Q: What does HSE06+SOC give for free carriers (electrons) in Ba2Cu2ZrS5 (C2/m, No. 12)?
A: The maximum power factor per unit relaxation time (PF/τ) for Seebeck magnitudes ≥ 100 μV/K at 300 K is 5.7 ×10¹⁰ W/(m K² s).

Q: What does r2SCAN+U give for sodium iron phosphate (Pnma, No. 62) (evaluated at temperature T = 300 K)?
A: The upper cut-off frequency enclosing 50% of the integrated spectral thermal conductivity κ(ω) is 74 1/cm and the upper cut-off frequency enclosing 90% of the integrated spectral thermal conductivity κ(ω) is 201 1/cm.

Q: What does r2SCAN+rVV10 and r2SCAN give for germanium(II) oxide (Pmn2_1, No. 31)?
A: The single-crystal elastic constant C11 is 161 GPa, the single-crystal elastic constant C12 is 9.6 GPa, the single-crystal elastic constant C13 is 54.2 GPa, the single-crystal elastic constant C22 is 32.0 GPa, the single-crystal elastic constant C23 is 5.5 GPa and the single-crystal elastic constant C33 is 105 GPa.

Q: What does r2SCAN+U give for Mg2Mn(PO4)2 (P2_1/c, No. 14) (evaluated at temperature T = 600 K)?
A: The third- to second-order force ratio F3/F2 in percent at classical thermal displacements is 19, the percentage of the inverse lifetime of heat-carrying phonons due to four-phonon collisions is 16 and the tunnelling contribution as a percentage of thermal conductivity is 21.

Task: estimate the r2SCAN+SOC result for hole transport in Ba5Sb2OSe (P4/mmm, No. 123) (remark: The undoped crystal's own electrons and holes change the coefficient by 10 μV/K or more up to 10¹⁸ per cm³ at 900 K, and the second set's often at heavier doping and lower temperature too. Those values hang on the gap, and on giving electrons and holes the same relaxation time. r2SCAN usually makes a gap too narrow. HSE06 gives these bands a gap of 0.94 eV).
Answer: thermopower at 900 K for a doping level of 1e+18 cm⁻³ 367 μV K⁻¹, thermopower at 900 K for a doping level of 1e+19 cm⁻³ 331 μV K⁻¹, thermopower at 900 K for a doping level of 1e+20 cm⁻³ 158 μV K⁻¹ and thermopower at 900 K for a doping level of 1e+21 cm⁻³ 73 μV K⁻¹

Q: What does HSE06+SOC give for holes in CaCd2P2 (P-3m1)?
A: The highest power factor normalised by the relaxation time at 300 K is 10 ×10¹⁰ W/(m K² s), the highest power factor normalised by the relaxation time at 600 K is 29 ×10¹⁰ W/(m K² s) and the highest power factor normalised by the relaxation time at 900 K is 52 ×10¹⁰ W/(m K² s).

Q: What does r2SCAN+rVV10 give for MgMn3Se4 (Pmn2_1, No. 31) (evaluated at temperature T = 300 K)?
A: The frequency ω at which the normalized cumulative κL of 100 nm grains reaches 50% is 46 1/cm and the frequency ω at which the normalized cumulative κL of 100 nm grains reaches 90% is 103 1/cm.

Task: estimate the r2SCAN+SOC result for Rb2Hg2PdBr8 (C2/m, No. 12) (remark: The undoped crystal's own electrons and holes change the coefficient by 10 μV/K or more up to 10¹⁸ per cm³ at 900 K, and the second set's often at heavier doping and lower temperature too. Those values hang on the gap, and on giving electrons and holes the same relaxation time. r2SCAN usually makes a gap too narrow. HSE06 gives these bands a gap of 2.71 eV; The holes are so heavy that they may hop rather than move in bands, which the calculation assumes).
Answer: intrinsic carrier concentration at 900 K 5.9e+16 cm⁻³